First-principles data

formula, space group, system, method, remark, result
interstitial O in amorphous In-Ga-Zn oxide (In:Ga:Zn = 5:1:3), -, "at a site where it rests at charge 0 as a peroxide ion, with O bonded to In at 2.17 Å, In at 2.21 Å, and O bonded to Zn at 2.00 Å, Zn at 2.07 Å, Zn at 2.19 Å", HSE06, "a learned potential made the glass; not checked against measurements, and a related check on crystals missed; the RPA puts such levels lower in energy; one site in one model", charge-state transition level (0/2-) under the CBM 0.92 eV
removal of one oxygen atom from an isolated AsO2F molecule to leave AsOF, -, -, CCSD(T)//ωB97X-D3(BJ), not checked against measurements, 0 K bond dissociation energy 2.74 eV
am-InGaZnO4, -, "O atom (neighbours Ga at 1.91 Å (which has 4 O), In at 2.08 Å (5 O), Zn at 2.19 Å (4 O), In at 2.38 Å (3 O); 2.98 Å from the defect) at an O vacancy holding one H (charge -1; as H on metal; the missing O was bonded to 3 In and 1 Zn; nearest metals In at 2.1 Å, Zn at 2.3 Å, In at 2.5 Å, In at 2.8 Å and Ga at 3.0 Å)", HSE06 on r2SCAN geometries, "such values missed their lab check; a learned potential made the glass; it may ionize in a larger cell; metals trap two of the electrons, and in HSE06 such forms are almost never as stable as charge +1; includes a lasting rearrangement of the glass", ¹⁷O QCC (C_Q) 3.70 MHz; EFG asymmetry parameter η 0.66
4H-SiC, P63mc, "interstitial Fe, in the lowest form on its migration path", PBEsol, a rival form or path lies close; the supercell may bias an open shell's anisotropy; not checked against measurements, "lowest principal value of the elastic dipole tensor for q = +2, E_F = E_VBM (positive = expansive) -2.5 eV; middle of the three eigenvalues of the elastic dipole P, charge state q = +2, Fermi level pinned at the VBM, P > 0 for expansion 11.6 eV; largest eigenvalue of the defect force-dipole tensor at charge +2, with the Fermi level at the valence band edge (positive when the defect expands the lattice) 11.6 eV"
"methylated amorphous SiO2 (a model of SiOCH), with 2.8 Si-CH3 and 1.4 OH per nm², carrying the product of O-H* + Ru(PhEt)(Et-chd) → O-Ru(PhEt)(Et-chd·H)*", -, "reaction Ru(PhEt)(Et-chd·H)* + H2 → RuH(PhEt)(Et-chd·H)* + H* (with that H on an atom that held the fragment), at a gas pressure of 10 Pa, in a 1.45 nm² simulation cell", transition-state theory on rev-vdW-DF2//r2SCAN+rVV10, "not checked against measurements; a by-product's leaving isn't counted; a lower path may exist; a product has no bond to the surface, and might desorb; one patch of a glass that a learned potential made; other bonds change too; the product can fall back, so it assumes a further step that takes 1 s; the slab may have a lower form", "log10 of the net rate per site in s⁻¹ at 150 °C, for this reaction in the absence of competing ones -10.8; log10 of the net rate per site in s⁻¹ at 250 °C, for this reaction in the absence of competing ones -8.2; log10 of the net rate per site in s⁻¹ at 350 °C, for this reaction in the absence of competing ones -6.8; log10 of the net rate per site in s⁻¹ at 450 °C, for this reaction in the absence of competing ones -7.2"
amorphous In-Ga-Zn oxide (In:Ga:Zn = 2:2:1), -, "O atom (bonded to 1 In, 1 Ga and 1 Zn at 1.84 to 2.09 Å), defect-free, quenched sample 5", HSE06 on r2SCAN geometries, such values missed their lab check; a learned potential made the glass, ¹⁷O QCC (C_Q) 4.94 MHz
"monoclinic Hf0.5Zr0.5O2, space group P21/c, doped with gallium (12.5% of cation sites) and containing 3.12% compensating oxygen vacancies", -, "coherent with the (001) plane of the polar phase at +2% biaxial strain, in its own most stable orientation, one SQS supercell (Hf14Zr14Ga4O62)", r2SCAN+rVV10, -, mean BEC of Ga 3.49 e; mean BEC of Hf 5.11 e; mean BEC of Zr 5.15 e; mean BEC of O -2.54 e
the gas-phase dissociative electron attachment e⁻ + HfI(NMe2) → Hf(NMe2) + I⁻, -, -, CCSD(T)//ωB97X-D3(BJ), not checked against measurements, 0 K thermochemical threshold energy 0.75 eV
Si vacancy with added 2 H near the interface of SiO2 on Si(001) (model 3), -, at a depth of 3.4 Å in the Si from interface 1, HSE06, one site in one model; a nearby site is lower; a lower state of another sort isn't counted; includes a wider rearrangement of the stack; not checked against measurements, "E_bind(2 H) referenced to free atoms, positive for binding, q = 0 for both initial and final states 5.81 eV; binding energy (positive if bound) relative to 2 free H atoms (Fermi level at the VBM of Si) 5.82 eV; binding energy (positive if bound) relative to 2 free H atoms (Fermi level at mid-gap of Si) 5.81 eV"
gaseous SbH2Br, -, name: bromodihydridoantimony, ωB97X-D3(BJ), -, zero point energy (ZPE) 0.398 eV
"GaN:Mg,Ti (25 and 25 cat%, respectively), layered hexagonal structure with the layers fixed flat", -, "zero external stress, random alloy modelled by one Ga24Mg12Ti12N48 SQS", r2SCAN+rVV10, not checked against measurements, a-axis length 3.421 angstrom; c lattice parameter 4.422 angstrom
am-Ga2O3, -, "Ga atom (bonded to 5 O; 3.99 Å from the defect) at an O vacancy holding one H (charge -1; as H on metal; the missing O was bonded to 3 Ga; nearest metals Ga at 1.6 Å, Ga at 1.6 Å, Ga at 2.1 Å, Ga at 3.3 Å and Ga at 3.4 Å)", HSE06 on r2SCAN geometries, "such values missed their lab check; a learned potential made the glass; metals trap two of the electrons, and in HSE06 such forms are almost never as stable as charge +1", C_Q(⁷¹Ga) 14.1 MHz
Ca-Ge co-doped wurtzite AlN with 25% Ca and 25% Ge on the cation sites, -, "zero external stress, random alloy modelled by one Al24Ca12Ge12N48 SQS", HSE06, the same calculation in r2SCAN+rVV10 missed its lab check, square of the thickness-mode electromechanical coupling factor k_t 6.6 %
hexagonal ruthenium, P63/mmc, "ledge along [1-210] characteristic of vicinal planes tilted towards (10-10) from the (10-11) face, one-layer step derived from non-reconstructed vicinal (20-21), 8.5 Å terraces capped by a narrowly spaced plane pair, second most energetically favorable edge termination at the PBEsol level, its lowest-coordination site being Ru with 6 nearest neighbors", PBEsol, "the same calculation in r2SCAN+rVV10 missed its lab check; depends on the convention for the terraces' area, here their perpendicular projection", E_step per period along the step 827 meV; step formation energy β per unit length 307.8 meV/Å
tetragonal perovskite BTO, -, Ni_i center, DD-RSH-CAM, the perfect host is probably unstable at 0 K, "nearest-neighbour Ni–O distance, charge state +4 1.77 angstrom; nearest-neighbour Ni–O distance, charge state +3 1.78 angstrom; nearest-neighbour Ni–O distance, charge state +2 1.86 angstrom; nearest-neighbour Ni–O distance, charge state +1 2.00 angstrom; nearest-neighbour Ni–O distance, charge state 0 2.00 angstrom"
cubic iridium, Fm-3m, "shear plane (001), shear direction [100], remaining stresses zero", PBEsol, the same calculation in r2SCAN missed its lab check; in r2SCAN an instability sets in before the peak, ideal shear strength (ISS) taken as the first peak in true stress 28.0 GPa
reaction Mo((CH3)3CN)2(N(CH3)2)(NH3)* → Mo((CH3)3CN)2(N(CH3)2)(NH2)* + H* on Mo/N-terminated β-Mo2N(001), -, -, RPBE//rev-vdW-DF2, this method puts whole depositions too far uphill; the program warned about an electronic state, "reaction energy E_rxn, non-interacting separate adsorbates -1.29 eV"
cubic molybdenum, Im-3m, "relaxed [100] tensile loading at a fixed hydrostatic pressure of 4 GPa, with the pressurized crystal as the stress and strain reference", r2SCAN, -, transverse strain perpendicular to the loading direction and to [010] at 15% tensile strain -4.2 %
gaseous C5F10O, -, name: perfluoro(3-methyl-2-butanone), r2SCAN-D4//ωB97X-D3(BJ), -, IP_ad 10.69 eV
perovskite phase of CaHfO3, -, "(110) film, 0% epitaxial strain, P-1 phase, pseudocubic a ≤ b, monodomain, at constant strain and T = 0 K", r2SCAN+rVV10 with PBEsol's Born charges and ε∞, not checked against measurements, smallest principal component of the static permittivity tensor 23.0; intermediate principal value of the static permittivity tensor 24.5; maximum static dielectric eigenvalue ε_max 37.9
anatase-structured TiO2, -, "(100) film at -2% biaxial strain, space group Imma, the ideal anatase cell's axes", PBEsol, the same calculation in PBEsol on the r2SCAN+rVV10 structure missed its lab check, electronic contribution to the permittivity along a 6.64; high-frequency relative permittivity ε_∞ in the b direction 7.06; optical permittivity ε_∞ along c 6.20
bare TiN(100), -, "reaction Mo(MeCp)(CO)2(NO) → O* + C8H7MoNO2* (Mo(MeCp)(CO)2(NO) = dicarbonyl(methylcyclopentadienyl)(nitrosyl)molybdenum) at a full inhibitor layer of bis(dimethylamino)dimethylsilane (bound by SiMe2(NMe2)2 → SiC4H12N* + C2H6N*; 1.1 per nm²), 1.78 nm² cell", r2SCAN+rVV10, not checked against measurements; its electronic state is in doubt; the top may be a constrained point on the way into the layer, "energy of the transition state with respect to the separated reactants -0.46 eV; shift of the transition-state energy by the inhibitor, inhibited less uninhibited surface, each at its best site 2.05 eV"
gas-phase dissociative electron attachment e⁻ + Pd(hfac)2 → Pd(hfac)⁻ + hfac, -, hfac: hexafluoroacetylacetonato, PBE0-D3(BJ)//ωB97X-D3(BJ), not checked against measurements, 0 K thermochemical threshold energy 1.78 eV
B solute at the Cu(111)∥BLG coincidence-lattice interface, -, "most stable site, one solute atom per 0.66 nm², matched at 12:13 surface cells, rotated by 16.1°, graphene strained by -1.5% and -1.5%", r2SCAN+rVV10, "an idealized interface, with no sites tried inside the graphene", shortest B-Cu distance from the solute 1.91 angstrom; QTAIM charge of the B solute -0.27 e; Voronoi volume of the B solute 8.8 Å³
an adlayer of atomic O on Si-terminated hexagonal MoSi2(10-11), -, 1.07 nm² cell, RPBE//rev-vdW-DF2, not checked against measurements; the surface itself rearranges, "E_f per adsorbate at 11.2 nm⁻² (average, referenced to O2(g)) -3.22 eV; E_f per adsorbate at 13.1 nm⁻² (average, referenced to O2(g)) -3.19 eV; E_f per adsorbate at 15.0 nm⁻² (average, referenced to O2(g)) -3.13 eV; E_f per adsorbate at 21.6 nm⁻² (average, referenced to O2(g)) -2.99 eV"
intermediate in the aqueous cleavage of the B-O bond of [B(OH)F2-OSiH3]⁻ (a cluster model of borosilicate glass) by OH⁻, -, "3 further explicit waters, etchant at 1 mol/L, dissociative path; at this point: with the bond broken and nothing in its place", ωB97M-V/SMD//B3LYP-D4, continuum solvation is poor at so high a charge, IAO-derived charge of the boron center 1.05 e; leaving-oxygen IAO charge -1.05 e
BeO in the rock-salt structure, -, "stress-free, space group Fm-3m, pseudocubic axes a ≤ b ≤ c", LDA, this method missed its lab check; the rock-salt cell is probably only metastable, unit-cell dimension a 3.590 angstrom; lattice parameter b 3.590 angstrom; unit cell parameter c 3.590 angstrom; unit-cell volume per formula unit (V/Z) 11.57 Å³
amorphous MoO3 with 4.1 OH per nm² (a model of molybdenum's native oxide), -, "reaction O-H* + HfCl4 → O-HfCl3* + HCl at a full inhibitor layer of 3-hexyne (bound by hexyne + H* → C6H11*; 2.7 per nm²), 1.46 nm² cell, gas at 10 Pa", transition-state theory on r2SCAN+rVV10, "not checked against measurements; from a constrained structure, not a true saddle; one patch of a glass that a learned potential made; the products lie above the transition state; with estimated vibrations", "log10 of the prefactor of the reaction from the adsorbed state in s⁻¹ at 250 °C 13.1; common logarithm of the forward reaction rate coefficient (per second, from the adsorbed state) at 250 °C 5.2"
wet-etch step in which aqueous OH⁻ breaks the Si-H bond of SiGe (modeled as the cluster Si(GeH3)(SiH3)2-H), -, "with 3 extra explicit water molecules and 1 M etchant, via an associative route other than the lowest route identified", r2SCAN-D4/SMD//B3LYP-D4, this method missed its lab check, "ΔG‡(25 °C, largest rise from reactants or any earlier minimum) 74.6 kJ mol⁻¹"
diamond cubic silicon, -, "B_Si-Zn_Si, spin state with total moment 0 μB for defect charge -1 and 1 μB for defect charge -2", HISS, the pair isn't bound at some charges; such values missed their lab check, "spectral width of the emission at T = 0 K (h⁺ capture, initial q = -2) 0.16 eV"
gaseous SiMe3(NiPr2), -, name: (diisopropylamino)trimethylsilane, ωB97X-D3(BJ), -, Hirshfeld charge of the silicon atom 0.40 e; Hirshfeld partial charge on each Me ligand -0.10 e; Hirshfeld charge on the diisopropylamido ligand -0.09 e
clean Cu(111) surface, -, "reaction Ru(EtCp)2 → C14H17Ru* + H* (by C-H scission; Ru(EtCp)2 = bis(ethylcyclopentadienyl)ruthenium) at a full inhibitor layer of 1-hexyne (bound by BuCCH → C6H9* + ½ H2; 6.1 per nm²), less one molecule per cell,, slab cell with a surface area of 1.48 nm²", rev-vdW-DF2//r2SCAN+rVV10, "not checked against measurements; the inhibitors move aside, over an unknown barrier", "energy of the transition state with respect to the separated reactants 2.06 eV; activation barrier from the adsorbed state 2.69 eV; shift of the transition-state energy by the inhibitor, inhibited less uninhibited surface, each at its best site 1.72 eV; reaction energy from the separated reactants to the adsorbed products 1.40 eV"